Formula; Space group; measured; Method; Result
orthorhombic K2SiN2; Ibam, orthorhombic; -; HSE06; calculated band gap 3.4 eV
orthorhombic Ni3Se2S; Cmcm, orthorhombic; -; r2SCAN; volume 15 Å³/atom
Ba3BN3; P4/mmm; -; HSE06; calculated least direct gap 1.38 eV
tetragonal K2Li2PdH4; I4/mmm, tetragonal; -; r2SCAN; volume 15 Å³/atom
CaCu5-type LaCo5; P6/mmm; -; r2SCAN; calculated band gap 0.0 eV
orthorhombic CsCdAuS2; Cccm, orthorhombic; -; r²SCAN+rVV10; net moment 0.0 μB/atom
tetragonal LiClO2; P4_2/ncm, tetragonal; -; r2SCAN; "density 2.17 g/cm³; energy above competing phases 256 meV/atom; cohesive energy 2.93 eV/atom"
hexagonal La3Y2Pb3; P6_3/mcm, hexagonal; -; r2SCAN; "largest atomic moment 0.30 μB; magnetisation 0.12 T; size of the spin polarisation at Fermi level 26 %; lead of parallel spins over the best other order 11 meV per magnetic atom"
hexagonal Ti2PbC; P6_3/mmc, hexagonal; density = 8.55 g/cm³ (theoretical density from lattice parameters); r2SCAN; "density 8.39 g/cm³; energy above competing phases -44 meV/atom; cohesive energy 5.63 eV/atom; states at Fermi level 0.51 per eV per atom"
cubic LuRu2In; Fm-3m, cubic; -; r2SCAN; energy of formation -0.2 eV/atom
hexagonal LuPt2Al; P6_3/mmc, hexagonal; -; r2SCAN; "density 13.70 g/cm³; energy above competing phases 16 meV/atom; cohesive energy 6.10 eV/atom; states at Fermi level 0.54 per eV per atom"
rhombohedral SrTeO3; R3m, rhombohedral; -; r2SCAN; net moment 0.0 μB/atom